{"formula": "amorphous In-Ga-Zn oxide (In:Ga:Zn = 3:1:1)", "case": "O atom (bonded to 2 In and 1 Ga at 1.87 to 2.16 Å) (the lower in coupling of 2 such), defect-free, quenched sample 6", "xc": "HSE06 on r2SCAN geometries", "remark": "such values missed their lab check; a learned potential made the glass", "quadrupole coupling C_Q of ¹⁷O [MHz]": 2.73}
{"formula": "O substituting for N at the 180° domain wall on (11-20) in wurtzite GaN", "case": "armchair polarity inversion boundary, +1 charge state, one defect for every 114 Å² of boundary", "xc": "r2SCAN+rVV10", "shortest bond of O (at its best place at the wall) [Å]": 1.96, "Bader charge of O (at its best place at the wall) [e]": -1.36, "shortest bond of O (in its preferred domain) [Å]": 2.02, "Bader charge of O (in its preferred domain) [e]": -1.35}
{"formula": "interstitial O in amorphous In2O3", "case": "at a site where it rests at charge 0 as a peroxide ion, with O bonded to In at 2.21 Å, In at 2.42 Å, and O bonded to In at 2.25 Å, In at 2.32 Å, In at 2.56 Å", "xc": "HSE", "remark": "a learned potential made the glass; not checked against measurements, and a related check on crystals missed; one site in one model", "transition level above valence band (0/-2) [eV]": 1.04}
{"formula": "amorphous InGaZnO4 with 6.9 OH per nm²", "case": "band of the bend of OH bonded to Al and In (the lower in wavenumber of 2 such; 2 modes per cell) at the reacting site after the step O-H* + AlMe3 → O-AlMe2* + CH4, 1.2 nm² cell", "xc": "GGA-PBEsol", "remark": "such values missed their lab check in r2SCAN+rVV10; one small patch, and a learned potential made the glass; the product may have lower forms; less sure, as it couples to atoms that were held", "harmonic wavenumber (intensity-weighted mean) [cm-1]": 385}
{"formula": "distorted cubic TaN(100) without adsorbates", "case": "C atom (bonded to H and 2 C; C-C 1.37 to 1.46 Å) of intact adsorbed Pt(MeCp)Me3, θ = 0.65 nm⁻²", "xc": "PBEsol ΔSCF on r2SCAN+rVV10 geometries", "remark": "its lab check passed, but had no case like this; the thin slab distorts; the surface is metastable, as it has a lower form; partly dissociated, with a bond stretched by over 18%; the slab is probably too thin, so it may be 0.4 eV off", "core-level C 1s binding energy (from the Fermi level, calibrated to one measured line) [eV]": 284.32}
{"formula": "amorphous oxide with a metal composition of In:Ga:Zn = 4:1:1", "case": "O atom (bonded to 2 In, 1 Ga and 1 Zn; 3.01 Å from the defect) at an O vacancy (charge +2; the missing O was bonded to 4 In; nearest metals In at 2.2 Å, In at 2.4 Å, In at 2.5 Å, In at 2.7 Å and In at 3.6 Å)", "xc": "r²SCAN", "remark": "not checked against measurements; a learned potential made the glass; without the cell's charged background, about 0.2 eV higher per unit of positive charge; with the core hole its sign may differ", "initial-state O 1s binding-energy shift (relative to its element's mean in the defect-free film) [eV]": 0.18, "initial-state O 1s binding-energy shift (relative to the same atom without the defect) [eV]": 0.22}
{"formula": "Si vacancy with added 2 H near the interface of Si2N2O on Si(001)", "case": "3.5 Å from interface 1 on the Si side", "xc": "HSE", "remark": "one site in one model; not checked against measurements", "binding energy (positive if bound) relative to 2 free H atoms (charge -2 before and after) [eV]": 6.36}
{"formula": "the gas-phase protolysis Al(CH3)2Cl + CH3SH → Al(CH3S)(CH3)2 + HCl", "xc": "r2SCAN-D4//ωB97X-D3(BJ)", "reaction enthalpy at 298 K [kJ/mol]": 60.6}